Calculated properties

the reaction CH3N(C)CH3* → CH3N(C)CH2* + H* on Ru(0001) by harmonic transition-state theory on RPBE//rev-vdW-DF2 → log10 of the forward rate constant in s⁻¹ at 200 °C 3.2, log10 of the forward rate constant in s⁻¹ at 300 °C 4.8, log10 of the forward rate constant in s⁻¹ at 400 °C 5.9, log10 of the reverse rate constant in s⁻¹ at 300 °C, per site at unit coverages 5.8
the reaction MoCl4* → MoCl3* + Cl* on Mo(110) precovered with 8.0 Cl per nm², 1.12 nm² cell by harmonic transition-state theory on optB88-vdW//rev-vdW-DF2 (remark: the same calculation in rev-vdW-DF2 missed its lab check on clean surfaces' barriers; the layer rearranges into a higher form than its reference, and a lower one may exist; an adsorbed state may be short-lived; the barrier may be far too high, as the path may not begin at the reactant's lowest pose; may be too fast, as any rise to the separated fragments isn't counted) → log10 of the forward rate constant in s⁻¹ at 200 °C 7.9, log10 of the forward rate constant in s⁻¹ at 300 °C 8.8, log10 of the forward rate constant in s⁻¹ at 400 °C 9.4